Compound	System	Theory	Remark	Result
N substituting for the Si atom at a dangling-bond site (three C back bonds) near the interface between SiO2 and the polar faces of 4H-SiC	4H-SiC(0001) Si-face/SiO2, interface no. 1, 0.8 Å on the semiconductor side	HSE	one site in one model	net spin moment of the cell at charge +2 0.00 μB; minimum bond length at the N atom (N–C bond), charge state +2 1.474 Å; atomic charge of N in the intrinsic atomic orbital basis, charge state +2 0.10 e
Ga dangling bond back-bonded to three N atoms near the SiO2/GaN(1-100) interface	GaN side of interface 2, d = 0.7 Å	HSE	one site in one model	net spin moment of the cell at charge +1 0.00 μB; minimum bond length at the Ga atom (Ga–N bond), charge state +1 1.868 Å; atomic charge of Ga in the intrinsic atomic orbital basis, charge state +1 0.97 e
interstitial O near the interface of amorphous Al2O3 on amorphous InGaZnO4	0.5 Å into the amorphous InGaZnO4 from interface 1, bonded to 1 O at charge +2, bonded to 2 Ga + 1 Zn at charge -2	HSE	one site in one model; the defect moves or rebonds away from this site	net spin moment of the cell at charge -2 0.00 μB; minimum bond length at the O atom (O–Ga bond), charge state -2 1.814 Å; atomic charge of O in the intrinsic atomic orbital basis, charge state -2 -0.94 e
S on Se's site in free-standing monolayer MoSSe (Janus 2H)	-	HSE	such sites, shapes and spins missed their lab check	M_tot (spin only, q = 0) 0.0 μB